DFT results

When HgCd7Te8 (F-43m) is calculated with r2SCAN meta-GGA, the temperature coefficient of the valence band edge at 300 K (fixed lattice) is 0.13 meV/K, the shift of the valence band top due to zero-point vibrations in a fixed cell is 21 meV and the phonon-induced shift of the valence band top at T = 300 K in a fixed cell is 50 meV.
When Sr2InAlO5 (Cmc21) (at 300 K) is calculated with r2SCAN meta-GGA, the third-order force as a percentage of the second-order force for classical thermal displacements is 17, the percent of heat-carrying phonon scattering due to four-phonon processes is 5 and the percentage contribution of tunneling to thermal conductivity is 8.